{"compound": "intermetallic PdNiV", "space_group": "P4/nmm, tetragonal", "method": "DFT-PBEsol", "computed band gap Eg [eV]": 0.00}
{"compound": "InAlO3 (indium aluminum oxide)", "space_group": "R32, rhombohedral", "method": "DFT-PBEsol", "E_form [eV atom⁻¹]": -2.39}
{"compound": "CaSnO3 (calcium tin oxide)", "space_group": "R-3, rhombohedral", "system": "at 9 GPa", "method": "PBE+D3(BJ)", "effective mass of electrons [m0]": 0.39}
{"compound": "Pb2SnTiO6 (lead tin titanium oxide)", "space_group": "P4mm, tetragonal", "method": "DFT-PBEsol", "remark": "without LO-TO splitting", "maximum zone-center phonon frequency (no LO-TO splitting) [cm⁻¹]": 730}
{"compound": "CdI2-type MgBr2", "space_group": "P-3m1", "system": "+0.5% biaxial strain in the (0001) plane", "method": "GW (G₀W₀@PBE)", "computed smallest direct gap [eV]": 6.366, "experiment": "unstrained MgBr2 (P-3m1): band gap 8.2 eV"}
{"compound": "PtNiGe2 (platinum nickel germanide)", "space_group": "P21/c, monoclinic", "method": "DFT-PBEsol", "computed band gap Eg [eV]": 0.00}
{"compound": "SrPbSc4O8", "space_group": "Amm2", "method": "DFT-PBE", "E_form [eV atom⁻¹]": -3.02}
{"compound": "WReSSe3", "system": "isolated sheet, +1.5% biaxial strain in its plane", "method": "DFT-PBEsol", "average nearest-neighbor distance [angstrom]": 2.443, "vertical distance between the top and bottom atoms [angstrom]": 3.392, "shortest center-to-vertex distance in the Re coordination polyhedron [angstrom]": 2.358, "first-shell Re bond distance (max.) [angstrom]": 2.531}